DFT results

formula & symmetry & functional & result \\
\hline
Ti₅Se₄(120) slab & I4/m, no. 87 & DFT (r2SCAN) & work function 3.62 eV \\
SrRhSb & P21/c & r²SCAN+rVV10 & volume 25.6 Å³/atom \\
TaAsO4 & Pnna & HSE06 with spin-orbit coupling where it matters, at 300 K & density-of-states mass of the electrons in HSE06 1.98 mₑ \\
CsYS₄ & P4/nbm, no. 125 & r²SCAN+rVV10 & binding energy of a hydrogen-like acceptor 185.9 meV; orbital radius of a hydrogen-like acceptor 4.2 Å; binding energy of a hydrogen-like donor 175.1 meV; orbital radius of a hydrogen-like donor 4.8 Å; static permittivity that screens a point charge 8.9 \\